Calculated properties

r2SCAN meta-GGA gives an arsenic dopant on a germanium site (5-fold site) in ThIr2Ge2 in Cmme, orthorhombic (on 1 of 12 sublattice sites) an energy of substitution of 0.00 eV. MACE-MPA-0 (machine-learned potential) predicts that a tin dopant on an indium site in InAl4BAs6 in P3m1, trigonal (on 1 of 4 sublattice sites) has an energy of substitution of 0.31 eV. r2SCAN+rVV10 gives a nickel dopant on a niobium site in Nb3S4 in P63/m, hexagonal (on 1 of 12 sublattice sites) (remark: doubtful: it includes the strain energy of another functional's geometry) an energy of substitution of 2.21 eV. PET-MAD-S 1.6 (machine-learned potential) gives a boron dopant on a carbon site (site 3 of 3) in Hf3Zr2C3N2 in Cm, monoclinic (on 1 of 9 sublattice sites) an energy of substitution of 1.17 eV. DFT-LDA predicts that Au substituting for Ir in Mg2IrAl3 in R-3m (1 in 8) (remark: doubtful: it includes the strain energy of another functional's geometry) has an energy of substitution of 1.17 eV. optPBE-vdW gives a carbon dopant on a boron site in Pt3B in P6322, hexagonal (on 1 of 6 sublattice sites) (remark: doubtful) an energy of substitution of 2.18 eV. HSE06 hybrid DFT predicts that an arsenic dopant on an oxygen site (4-fold site) in KSbP2O8 in R-3, rhombohedral (on 1 of 32 sublattice sites) (remark: doubtful: it includes the strain energy of another functional's geometry) has an energy of substitution of 5.85 eV. r2SCAN meta-GGA gives a phosphorus dopant on a cadmium site in ilmenite CdSnO3 in R-3, rhombohedral (on 1 of 8 sublattice sites) an energy of substitution of 2.21 eV. r2SCAN meta-GGA gives a rubidium dopant on a barium site (next to 6 Ba, 3 Pt and 4 Si) in Ba2PtSi in Amm2, orthorhombic (on 1 of 16 sublattice sites) an energy of substitution of 0.96 eV. GGA-PBEsol predicts that Si substituting for In in InAl4P5 in Cm (1 in 5) has an energy of substitution of 0.80 eV. PET-MAD-S 1.6 (machine-learned potential) predicts that a lanthanum dopant on an yttrium site in Y2RuAgC in P4/mmm, tetragonal (on 1 of 12 sublattice sites) has an energy of substitution of 0.29 eV. r2SCAN+SOC gives a lanthanum dopant on a barium site in Ba3Mg4Zn4 in I-42m, tetragonal (on 1 of 9 sublattice sites) (remark: doubtful: it includes the strain energy of another functional's geometry) an energy of substitution of -0.07 eV.